## AlN (aluminum nitride), N vacancy paired with a Zr atom occupying an Al lattice site, charge 0, spin 1, about Cs symmetry, nucleus: Al with 3 N at 1.89 to 1.92 Å, 2.84 Å from the atom with the most spin
HSE06 results
²⁷Al quadrupolar coupling constant: 6.99 MHz
asymmetry parameter η: 0.20
Voronoi spin population of the atom: 0.200 electrons
s contribution to the site's PAW-sphere spin magnetisation: 0.014 electrons
spin-up minus spin-down p occupation in the atom's PAW sphere: 0.035 electrons
integrated d spin density inside the atomic PAW sphere: 0.012 electrons